1. amorphous InGaZnO4 of low density (5.24 g/cm³), O atom (bonded to 1 In, 1 Ga and 1 Zn at 1.79 to 2.11 Å), defect-free, quenched sample 7: r2SCAN (remark: such values missed their lab check; a learned potential made the glass) ¹⁷O NMR quadrupolar coupling parameter C_Q 5.61 MHz, η (EFG) 0.38